DFT results

1. wurtzite gallium(III) nitride in P6$_{3}$mc, Ca$_\text{Ga}$–Ga$_\text{i}$, in its lowest form at each charge: DD-r2SCAN (remark: not checked against measurements) lowest principal elastic dipole moment at charge 0 (positive sign: defect expands the lattice) 26.9 eV, median of the three elastic dipole tensor eigenvalues for the defect with charge 0 (positive when the crystal tends to expand) 36.8 eV, P$_{1}$ in the 0 charge state (elastic dipole principal values ordered P$_{1}$ ≥ P$_{2}$ ≥ P$_{3}$, positive for dilatation of the crystal) 50.9 eV
2. o-hafnium dioxide in Pca2$_{1}$, Sc$_\text{Hf}$–Sc$_\text{Hf}$, in its lowest form at each charge: HSE06 (remark: the pair may not be bound; not checked against measurements) lowest diagonal component of the elastic dipole tensor in its principal axes, for charge state -2 and a Fermi level at the valence band edge (positive if it swells the crystal) -1.2 eV, middle of the three eigenvalues of the elastic dipole P, charge state q = -2, Fermi level pinned at the VBM, P > 0 for expansion 5.1 eV, P$_{1}$ in the -2 charge state for E$_{F}$ = E$_{v}$ (elastic dipole principal values ordered P$_{1}$ ≥ P$_{2}$ ≥ P$_{3}$, positive for dilatation of the crystal) 6.0 eV
3. monoclinic zirconium oxide in P2$_{1}$/c, Ti$_\text{Zr}$–O$_\text{i}$, in its lowest form at each charge: HSE06 (remark: the supercell may bias an open shell's anisotropy; not checked against measurements) lowest diagonal component of the elastic dipole tensor in its principal axes, for charge state +1 and a Fermi level at the valence band edge (positive if it swells the crystal) -8.4 eV, middle of the three eigenvalues of the elastic dipole P, charge state q = +1, Fermi level pinned at the VBM, P > 0 for expansion 4.2 eV, P$_{1}$ in the +1 charge state for E$_{F}$ = E$_{v}$ (elastic dipole principal values ordered P$_{1}$ ≥ P$_{2}$ ≥ P$_{3}$, positive for dilatation of the crystal) 6.5 eV
4. wurtzite BeO in P63mc, F on O's site next to a vacancy of Be, in its lowest form at each charge: HSE06 (remark: not checked against measurements) lowest principal elastic dipole moment at charge 0 (positive sign: defect expands the lattice) 1.8 eV, median of the three elastic dipole tensor eigenvalues for the defect with charge 0 (positive when the crystal tends to expand) 5.0 eV, P$_{1}$ in the 0 charge state (elastic dipole principal values ordered P$_{1}$ ≥ P$_{2}$ ≥ P$_{3}$, positive for dilatation of the crystal) 5.5 eV
5. rhombohedral lanthanum aluminum oxide, F$_\text{O}$–V$_\text{La}$, in its lowest form at each charge: HSE06 (remark: rough, as the host's stress is far from linear; the supercell may bias an open shell's anisotropy; not checked against measurements) lowest diagonal component of the elastic dipole tensor in its principal axes, for charge state -1 and a Fermi level at the valence band edge (positive if it swells the crystal) -3.5 eV, middle of the three eigenvalues of the elastic dipole P, charge state q = -1, Fermi level pinned at the VBM, P > 0 for expansion -0.2 eV, P$_{1}$ in the -1 charge state for E$_{F}$ = E$_{v}$ (elastic dipole principal values ordered P$_{1}$ ≥ P$_{2}$ ≥ P$_{3}$, positive for dilatation of the crystal) 2.6 eV
6. 4H-carborundum, S$_\text{C}$–F$_\text{i}$, in its lowest form at each charge: r2SCAN (remark: not checked against measurements) lowest diagonal component of the elastic dipole tensor in its principal axes, for charge state -1 and a Fermi level at the valence band edge (positive if it swells the crystal) 23.9 eV, middle of the three eigenvalues of the elastic dipole P, charge state q = -1, Fermi level pinned at the VBM, P > 0 for expansion 26.6 eV, P$_{1}$ in the -1 charge state for E$_{F}$ = E$_{v}$ (elastic dipole principal values ordered P$_{1}$ ≥ P$_{2}$ ≥ P$_{3}$, positive for dilatation of the crystal) 28.7 eV
7. bixbyite yttrium(III) oxide, Ca$_\text{Y}$–Zr$_\text{Y}$, in its lowest form at each charge: r2SCAN (remark: the supercell may bias an open shell's anisotropy; not checked against measurements) lowest diagonal component of the elastic dipole tensor in its principal axes, for charge state -1 and a Fermi level at the valence band edge (positive if it swells the crystal) -4.4 eV, middle of the three eigenvalues of the elastic dipole P, charge state q = -1, Fermi level pinned at the VBM, P > 0 for expansion -3.0 eV, P$_{1}$ in the -1 charge state for E$_{F}$ = E$_{v}$ (elastic dipole principal values ordered P$_{1}$ ≥ P$_{2}$ ≥ P$_{3}$, positive for dilatation of the crystal) 0.1 eV
8. beta-gallia in C2/m, Li$_\text{Ga}$–Zn$_\text{Ga}$, in its lowest form at each charge: HSE06 (remark: the pair may not be bound; the supercell may bias an open shell's anisotropy; not checked against measurements) lowest diagonal component of the elastic dipole tensor in its principal axes, for charge state -2 and a Fermi level at the valence band edge (positive if it swells the crystal) 6.1 eV, middle of the three eigenvalues of the elastic dipole P, charge state q = -2, Fermi level pinned at the VBM, P > 0 for expansion 7.8 eV, P$_{1}$ in the -2 charge state for E$_{F}$ = E$_{v}$ (elastic dipole principal values ordered P$_{1}$ ≥ P$_{2}$ ≥ P$_{3}$, positive for dilatation of the crystal) 8.4 eV
9. cuprite dicopper oxide, Cl$_\text{O}$–Na$_\text{Cu}$, in its lowest form at each charge: DD-r2SCAN (remark: not checked against measurements) lowest diagonal component of the elastic dipole tensor in its principal axes, for charge state +1 and a Fermi level at the valence band edge (positive if it swells the crystal) 19.7 eV, middle of the three eigenvalues of the elastic dipole P, charge state q = +1, Fermi level pinned at the VBM, P > 0 for expansion 19.9 eV, P$_{1}$ in the +1 charge state for E$_{F}$ = E$_{v}$ (elastic dipole principal values ordered P$_{1}$ ≥ P$_{2}$ ≥ P$_{3}$, positive for dilatation of the crystal) 21.4 eV
10. zinc-blende AlAs in F-43m, Zn on Al's site next to a vacancy of Al, in the lowest form on its migration path: PBEsol (remark: the pair may not be bound; a rival form or path lies close; not checked against measurements) lowest diagonal component of the elastic dipole tensor in its principal axes, for charge state -4 and a Fermi level at the valence band edge (positive if it swells the crystal) -6.1 eV, middle of the three eigenvalues of the elastic dipole P, charge state q = -4, Fermi level pinned at the VBM, P > 0 for expansion -5.9 eV, P$_{1}$ in the -4 charge state for E$_{F}$ = E$_{v}$ (elastic dipole principal values ordered P$_{1}$ ≥ P$_{2}$ ≥ P$_{3}$, positive for dilatation of the crystal) -5.6 eV
11. theta-aluminium oxide, Ni$_\text{i}$, in the lowest form on its migration path: PBEsol (remark: a rival form or path lies close; the supercell may bias an open shell's anisotropy; not checked against measurements) lowest diagonal component of the elastic dipole tensor in its principal axes, for charge state +2 and a Fermi level at the valence band edge (positive if it swells the crystal) 1.7 eV, middle of the three eigenvalues of the elastic dipole P, charge state q = +2, Fermi level pinned at the VBM, P > 0 for expansion 14.2 eV, P$_{1}$ in the +2 charge state for E$_{F}$ = E$_{v}$ (elastic dipole principal values ordered P$_{1}$ ≥ P$_{2}$ ≥ P$_{3}$, positive for dilatation of the crystal) 26.5 eV
12. zircon-type hafnium orthosilicate, Y$_\text{Hf}$–V$_\text{O}$, in its lowest form at each charge: DD-r2SCAN (remark: not checked against measurements) lowest diagonal component of the elastic dipole tensor in its principal axes, for charge state +1 and a Fermi level at the valence band edge (positive if it swells the crystal) 6.4 eV, middle of the three eigenvalues of the elastic dipole P, charge state q = +1, Fermi level pinned at the VBM, P > 0 for expansion 11.2 eV, P$_{1}$ in the +1 charge state for E$_{F}$ = E$_{v}$ (elastic dipole principal values ordered P$_{1}$ ≥ P$_{2}$ ≥ P$_{3}$, positive for dilatation of the crystal) 20.4 eV
13. zinc blende gallium(III) arsenide, As$_\text{Ga}$–Zn$_\text{Ga}$, in its lowest form at each charge: r2SCAN lowest principal elastic dipole moment at charge 0 (positive sign: defect expands the lattice) 1.8 eV, median of the three elastic dipole tensor eigenvalues for the defect with charge 0 (positive when the crystal tends to expand) 3.3 eV, P$_{1}$ in the 0 charge state (elastic dipole principal values ordered P$_{1}$ ≥ P$_{2}$ ≥ P$_{3}$, positive for dilatation of the crystal) 3.6 eV
14. α-germanium, As$_\text{Ge}$–As$_\text{Ge}$, in its lowest form at each charge: HSE06 lowest principal elastic dipole moment at charge 0 (positive sign: defect expands the lattice) 0.0 eV, median of the three elastic dipole tensor eigenvalues for the defect with charge 0 (positive when the crystal tends to expand) 0.0 eV, P$_{1}$ in the 0 charge state (elastic dipole principal values ordered P$_{1}$ ≥ P$_{2}$ ≥ P$_{3}$, positive for dilatation of the crystal) 7.2 eV
15. bixbyite indium sesquioxide in Ia-3, Si$_\text{In}$–Si$_\text{In}$, in its lowest form at each charge: DD-r2SCAN (remark: not checked against measurements) lowest diagonal component of the elastic dipole tensor in its principal axes, for charge state +2 and a Fermi level at the valence band edge (positive if it swells the crystal) -27.7 eV, middle of the three eigenvalues of the elastic dipole P, charge state q = +2, Fermi level pinned at the VBM, P > 0 for expansion -21.3 eV, P$_{1}$ in the +2 charge state for E$_{F}$ = E$_{v}$ (elastic dipole principal values ordered P$_{1}$ ≥ P$_{2}$ ≥ P$_{3}$, positive for dilatation of the crystal) -12.2 eV
16. rutile germanium oxide, Al$_\text{Ge}$–N$_\text{O}$, in its lowest form at each charge: DD-r2SCAN (remark: depends on the cell's size; not checked against measurements) lowest diagonal component of the elastic dipole tensor in its principal axes, for charge state +4 and a Fermi level at the valence band edge (positive if it swells the crystal) 15.3 eV, middle of the three eigenvalues of the elastic dipole P, charge state q = +4, Fermi level pinned at the VBM, P > 0 for expansion 21.7 eV, P$_{1}$ in the +4 charge state for E$_{F}$ = E$_{v}$ (elastic dipole principal values ordered P$_{1}$ ≥ P$_{2}$ ≥ P$_{3}$, positive for dilatation of the crystal) 36.2 eV